{"formula": "4H-SiC", "sg": "P63mc", "case": "Pt on C's site, 4H polytype, quasi-cubic (k) C site, charge +2, no free-carrier scattering, 1e20 defects/cm³, averaged over directions", "xc": "PBEsol (partly with r2SCAN force constants) + T-matrix and Boltzmann transport", "remark": "the same calculation in r2SCAN missed its lab check on dopants that give free carriers; the defect's scattering is probably a little low; from a small supercell, whose images affect the defect strongly", "lattice thermal conductivity at 200 K [W/(m K)]": 135, "lattice thermal conductivity at 400 K [W/(m K)]": 91.9, "lattice thermal conductivity at 600 K [W/(m K)]": 71.2}